Simulation summary

| crystal | space group | case | method | remark | result |
|---|---|---|---|---|---|
| initially bare InP(110), after adsorbing 2.7 Cl per nm² | - | 1.47 nm² cell | r2SCAN+rVV10 | a rebuilt layer, which a real surface needn't reach; from a provisional projection | ICOHP before modification, averaged over the intact back bonds between P and lifted surface In bound to 2 added Cl -5.07 eV; average ICOHP of the intact In–P back bonds after modification for a lifted surface In atom bonded to 2 added Cl -4.26 eV |
| C | Fd-3m | Bi on C's site, neutral, 1 unpaired electron, 1e20 defects/cm³ | r2SCAN + T-matrix and Boltzmann transport | this method missed its lab check; leaves out scattering by the defect's spin or reorientation | mean defect-induced phonon scattering rate at 4 THz 1800 ns⁻¹; mean defect-induced phonon scattering rate at 6 THz 52 ns⁻¹; mean defect-induced phonon scattering rate at 8 THz 49 ns⁻¹; mean defect-induced phonon scattering rate at 12 THz 86 ns⁻¹; mean defect-induced phonon scattering rate at 16 THz 130 ns⁻¹; mean defect-induced phonon scattering rate at 24 THz 130 ns⁻¹ |
| ferroelectric orthorhombic HfO2 | - | Y_Hf–H_i, charge -1, spin 1/2, about C1 symmetry, nucleus: Hf with 7 O at 2.03 to 2.26 Å, 4.35 Å from the atom with the most spin | PBEsol on HSE06 geometries | this charge is never the stable one; the electron may be partly the host's own; the isotropic part lacks core polarization | isotropic hyperfine coupling constant of ¹⁷⁷Hf 21.3 MHz; ¹⁷⁷Hf dipolar HFC A_dip (A∥ = A_iso + 2A_dip) 1.05 MHz |
| oxygen-vacancy–hydrogen complex near the interface of an amorphous La2O3 film on amorphous SiO2 | - | 6.0 angstroms inside the SiO2 (amorphous) from interface 1 | HSE06 | one site in one model; the passivant doesn't stay bonded at the defect; includes a wider rearrangement of the stack; its depth differs with its charge; this method missed its lab check | Fermi level above the amorphous La2O3 VBM at which charge states +3 and +1 have equal formation energy 1.74 eV |
| zinc-blende CdTe | F-43m | vacancy of Cd, charge -2, atom: Cd with 4 Te at 2.78 to 2.88 Å, 4.5 Å from the defect | PBEsol ΔSCF on r2SCAN geometries | such values missed their lab check, which had only other elements | Cd 3d core-level shift relative to the perfect crystal -0.56 eV |
| a-GeO2 | - | one HF molecule, at one cell's bottleneck, in a ring of 9 Ge and 9 O atoms, centred 2.08 Å from the nearest atom of the undisturbed glass, closest contact H to O 2.19 Å | transition-state theory on r2SCAN+rVV10 | not checked against measurements; a learned potential made the glass; may hold only below about 10^1 Pa; uncertain by an order of magnitude or more; a real film may be far more permeable | log10 of that cell's dilute-gas permeability in mol/(m s Pa) at 25 °C -11.3 |
| non-crystalline In-Ga oxide of metal composition In:Ga = 1:2 | - | In atom (bonded to 5 O at 2.09 to 2.32 Å), quenched sample no. 5, free of defects | HSE06 on r2SCAN geometries | such values missed their lab check, which had only other elements; a learned potential made the glass; the sign means little, as η is near 1 | quadrupole coupling constant C_Q of ¹¹⁵In 209 MHz |
| clean (0001) surface of cobalt | - | intact adsorbed CF3COOH, adsorbed at an areal density of 1.19/nm² | r2SCAN on r2SCAN+rVV10 geometries | - | work function after adsorption 4.91 eV |
| tetragonal (P42/nmc) Hf0.75Zr0.25O2 with Ba on 6.25% of the cation sites and compensating vacancies on 3.12% of the O sites | - | stress-free, one quasi-random Hf23Zr7Ba2O62 cell | HSE06 | not checked against measurements; the tetragonal cell is distorted, and is tetragonal only on average | calculated energy band gap (counting any defect levels) 5.66 eV |
| adsorbed 6-atom W cluster on the clean hexagonal La2O3 (0001) facet | - | no reaction with the surface | PBEsol | the same calculation in r2SCAN+rVV10 missed its lab check; rests on an intact structure that is metastable against reacting with the surface; the flat form isn't level | energy of the non-flat (heaped or upright) geometry referenced to the flat-lying geometry -0.67 eV |
| otherwise hydrogen-saturated 2×1 silicon (001) surface | - | band of the symmetric C-H stretch of CH3 bonded to Si (one mode per cell) at the reacting site after the step SiH3CH3(g) → SiH3* + CH3* (at the two atoms of one dimer (bare Si and bare Si)), simulation cell of 2.4 nm² | PBEsol | not checked against measurements; the product may have lower forms; rough, from few k-points | in-plane infrared intensity I_x + I_y per cell 0.9 km/mol |
| Sn-doped antipolar orthorhombic Pbca Hf0.5Zr0.5O2 with 6.25% of the cation sites occupied by Sn | - | in-plane lattice fixed to the polar phase's (001) plane at -2% biaxial strain, most stable orientation of this phase, one Hf15Zr15Sn2O64 special quasirandom structure | r²SCAN | not checked against measurements | shortest edge length of the pseudo-cubic unit cell 4.946 Å; b_pc (a_pc ≤ b_pc ≤ c_pc) 5.170 Å; long-axis lattice parameter of the pseudocubic cell 5.249 Å |
| amorphous In-Ga oxide (In:Ga = 3:1) | - | O atom (bonded to 3 In; 1.97 Å from the defect) at interstitial H (charge +1; as a hydroxyl; nearest metals In at 2.4 Å, In at 2.6 Å, In at 2.6 Å, In at 2.8 Å and In at 2.9 Å) | HSE06 on r2SCAN geometries | such values missed their lab check; a learned potential made the glass | ¹⁷O quadrupole coupling C_Q (eQV_zz/h) 5.59 MHz |
| amorphous indium gallium zinc oxide with an atomic ratio of In:Ga:Zn = 10:1:1 | - | O atom (bonded to 3 In and 1 Ga; 3.78 Å from the defect) at interstitial H (charge -1; as a hydroxyl; nearest metals Zn at 2.5 Å, In at 2.6 Å, In at 2.8 Å, In at 2.9 Å and In at 3.3 Å) | HSE06 on r2SCAN geometries | such values missed their lab check; a learned potential made the glass; it may ionize in a larger cell; metals trap two of the electrons, and in HSE06 such forms are almost never as stable as charge +1 | ¹⁷O quadrupole coupling C_Q (eQV_zz/h) -3.55 MHz |
| surface reaction TaBr5* → TaBr4* + Br* on silicon-terminated TaSi2(10-12) precovered with 6.5 CH3/nm² | - | A = 1.53 nm² | RPBE//rev-vdW-DF2 | the surface itself rearranges; the saddle has no imaginary mode on a rigid slab; the layer rearranges into a higher form than its reference, and a lower one may exist; getting through the layer probably has a higher barrier; the reactant is unbound in this method, so this means little | activation energy (E_a) relative to the adsorbed reactant state 2.61 eV |
| amorphous In-Zn oxide (In:Zn = 1:5) | - | Zn atom (bonded to 4 O; to 5 O without the defect; 4.00 Å from the defect) at an O vacancy holding two H (charge 0; as two H on metals; the missing O was bonded to 4 Zn; nearest metals Zn at 1.7 Å, Zn at 2.0 Å, Zn at 2.1 Å, Zn at 2.6 Å and In at 3.1 Å) | HSE06 on r2SCAN geometries | such values missed their lab check; a learned potential made the glass | nuclear quadrupole coupling constant C_Q of ⁶⁷Zn -10.5 MHz |
| α-Al2O3 | R-3c, #167 | Pt_Al, charge -2, spin 1/2, about C1 symmetry, nucleus: Pt with 3 O at 2.01 to 2.12 Å, part of the defect and with the most spin | HSE06 | transition-metal guests' couplings missed their lab check; this charge is never the stable one; much of the isotropic part may be the PAW potential's error; the orbital term is left out, and may be large | ¹⁹⁵Pt hyperfine A-tensor eigenvalue closest to zero -273 MHz; ¹⁹⁵Pt hyperfine A-tensor eigenvalue of intermediate magnitude 533 MHz; largest-magnitude principal value of the ¹⁹⁵Pt hyperfine tensor 597 MHz; core-polarisation contribution to the ¹⁹⁵Pt Fermi-contact hyperfine constant -1302 MHz |
| rutile SnO2 | P42/mnm, #136 | Tc_Sn, charge +2, spin 1/2, about D2h symmetry, nucleus: O with 3 Sn at 2.04 to 2.10 Å, 3.78 Å from the atom with the most spin, mean of 4 alike | PBEsol on HSE06 geometries | - | ¹⁷O hyperfine coupling (A_xx + A_yy + A_zz)/3 -9.85 MHz; ¹⁷O anisotropic HFCC A_aniso (A∥ = A_iso + 2A_aniso) -2.54 MHz; eQV_zz/h at the ¹⁷O nucleus 6.78 MHz; atomic spin population (Voronoi partitioning) 0.015 electrons |
| ScF3(100) at its fivefold site | - | ligand transfer F* + Si(CH3)3(NMe2) → NMe2* + SiF(CH3)3, which hands NMe2 to a top Sc atom (originally bonded to 5 F), 1.62 nm² cell | RPBE//r2SCAN+rVV10 | not checked against measurements | adsorption energy E_ads prior to reaction, with negative values for exothermic adsorption 0.11 eV; energy of the adsorbed products relative to the separated reactants, before desorption 0.76 eV; energy of the separated products relative to the separated reactants, in the most stable surface configuration found 0.54 eV |
| bilayer MoSSe at the midpoint between AbA/BcB and AbA/CaC stacking (bottom layer Se-Mo-S, top layer S-Mo-Se, read upward) | - | P_⊥ = 8 GPa, sites bottom → top, anions uppercase | optB86b-vdW | not checked against measurements; sensitive to the choice of valence shells | GSFE (enthalpy) w.r.t. AbA BcB stacking 61.18 meV per unit cell; vertical distance between the nearest atomic planes of adjacent layers 2.593 Å |
| gaseous BF(OH2) | - | name: aquafluoroboron | PBE0-D3(BJ)//ωB97X-D3(BJ) | not checked against measurements; the neutral has a lower form; this method's vertical and adiabatic electronic energies are in an impossible order, so at least one is poor | adiabatic electron affinity (AEA) with the anion as a loose complex of fragments 2.51 eV |
| O dangling bond (backed by one Ge) near the interface of GeO2 on Ge(110) | - | 1.6 angstroms inside the GeO2 (amorphous) from interface 1 | HISS | one site in one model; the defect moves or rebonds away from this site; a nearby site is lower; a lower state of another sort isn't counted; its rebonding leaves an atom further out short of a bond; the same calculation in HSE06 missed its lab check | energy of the 0/-1 charge transition level above the valence-band maximum of germanium 0.90 eV |
| B-O bond-breaking step in the acid hydrolysis of borosilicate glass by aqueous H3O⁺ (cluster model B(OH)2-OSi(OH)3) | - | 6 additional explicit water molecules, 1 M etchant, associative mechanism | ωB97M-V/SMD//B3LYP-D4 | this method missed its lab check; in ωB97M-V/SMD it lies below a neighboring minimum, so is no barrier from that side; probably too high, as the hydronium must stay beside the bond | Gibbs energy ΔG at 25 °C of transition state 2 (2 hydrogen transfers) referenced to infinitely separated reactants 49.4 kJ mol⁻¹; TS3 free energy vs. free reactants (H transfer with B-O bond rupture, 25 °C) 50.9 kJ mol⁻¹ |
| the reaction Pt(CH3)2(CO)2* + H* → Pt(CH3)(CO)2* + CH4* on Si-terminated PtSi(011) (axes b < a < c) precovered with 2.5 H per nm² | - | 1.58 nm² cell | harmonic transition-state theory on optB88-vdW//rev-vdW-DF2 | the same calculation in rev-vdW-DF2 missed its lab check on clean surfaces' barriers; it may split as it lands; may be too fast, as any rise to the separated fragments isn't counted | log10 of the forward rate constant in s⁻¹ at 200 °C, per site at unit coverages 0.2; log10 of the forward rate constant in s⁻¹ at 300 °C, per site at unit coverages 2.5; log10 of the forward rate constant in s⁻¹ at 400 °C, per site at unit coverages 4.1 |
| GaAs(110) fully terminated with OH on the top Ga atoms and H on the top As atoms, one per atom | - | recoil ejection of H from the surface, 1.35 nm² slab at 0 K, outermost H launched along the outward normal, 1 bond to substrate O | RPBE on r2SCAN geometries | not checked against measurements | neutral H removal energy at frozen geometry 4.89 eV |
| the gas-phase oxidative addition Pt(CH3)2(CO)2 + HI → PtH(CH3)2I(CO)2 | - | - | transition-state theory with Eckart tunneling on PW6B95-D3(BJ)//ωB97X-D3(BJ) | the same calculation in ωB97M-V missed its lab check on rates; may be far slower at low pressure | log10 of the high-pressure-limit rate constant (cm³ molecule⁻¹ s⁻¹) at 100 °C -24.6; log10 of the high-pressure-limit rate constant (cm³ molecule⁻¹ s⁻¹) at 200 °C -22.2; log10 of the high-pressure-limit rate constant (cm³ molecule⁻¹ s⁻¹) at 300 °C -20.7; log10 of the high-pressure-limit rate constant (cm³ molecule⁻¹ s⁻¹) at 400 °C -19.6 |
| a-TiSi2O6 | - | one NO molecule | transition-state theory on PBE0-D3(BJ) on r2SCAN+rVV10 geometries | not checked against measurements; a learned potential made the glass; the search can miss sites where the gas takes an electron or reacts; uncertain by an order of magnitude or more; a real film may be far more permeable; in some cells the top is approximate, as no saddle converged | lg P at 200 °C (permeability P in mol/(m·s·Pa), dilute permeant, median over 5 cells) -25.6; lg P at 400 °C (permeability P in mol/(m·s·Pa), dilute permeant, median over 5 cells) -22.4; lg P at 900 °C (permeability P in mol/(m·s·Pa), dilute permeant, median over 5 cells) -19.2 |
| atomic I adsorbed on Co/Si-terminated CoSi(100) precovered with 4.3 PF3 per nm² | - | A = 1.17 nm² | rev-vdW-DF2 | this method missed its lab check on clean surfaces | adsorption energy (negative values indicate binding) -2.57 eV; ΔE_ads relative to the clean surface (positive = weaker adsorption) 0.13 eV |
| gaseous ZrCl3(NHtBu) | - | name: (tert-butylamido)trichlorozirconium | binary-encounter-Bethe (BEB) theory on G0W0 levels//ωB97X-D3(BJ) | not checked against measurements | total electron ionization cross section at 10 eV 0.0303 Å²; total electron ionization cross section at 12 eV 0.396 Å²; total electron ionization cross section at 15 eV 3.70 Å²; total electron ionization cross section at 20 eV 10.4 Å²; total electron ionization cross section at 30 eV 19.6 Å²; total electron ionization cross section at 50 eV 26.8 Å² |
| vacuum-separated Hf0.5Zr0.5O2 (111) slab containing 5 cation planes and constructed from the nonpolar orthorhombic structure (space group Pbcn) | - | Miller indices referred to a 4.9 × 5.7 × 5.2 Å cell, alternating Hf and Zr planes, 2 O each replaced by 2 F per surface per 48 Å² cell | one-shot HSE06 on r2SCAN+rVV10 orbitals and geometries | not checked against measurements; the k-mesh can miss a band edge | ionisation energy on the higher-vacuum-level side 9.78 eV; ionisation energy I measured to the lower of the slab's two vacuum levels 9.71 eV; χ (face with higher E_vac) 3.50 eV; electron affinity χ at the face with the lower vacuum level 3.43 eV; calculated energy band gap (counting any surface states) 6.28 eV |
| monoclinic ZrO2 | - | Ge_Zr–O_i, charge +1, spin 1/2, about C1 symmetry, nucleus: O with 1 O at 1.32 Å, 1 Ge at 1.97 Å and 2 Zr at 2.56 to 2.83 Å, part of the defect, 1.32 Å from the atom with the most spin | HSE06 | - | oxygen-17 hyperfine interaction tensor eigenvalue closest to zero 38.1 MHz; ¹⁷O principal hyperfine coupling constant (middle by magnitude) 43.3 MHz; largest-magnitude principal value of the ¹⁷O hyperfine tensor -205 MHz; core correction A_1c to the ¹⁷O Fermi-contact hyperfine coupling 68.4 MHz |
| perovskite SrZrO3 with 6 Zr replaced by Sn in a supercell of 8 formula units | - | space group P21/m, single quasi-random configuration, relaxed stress-free cell | r2SCAN+rVV10 | not checked against measurements | O contribution to the valence band maximum 0.95; O character of the CBM 0.46; Sn character of the CBM 0.43; Zr character of the CBM 0.06; Sr character of the CBM 0.05 |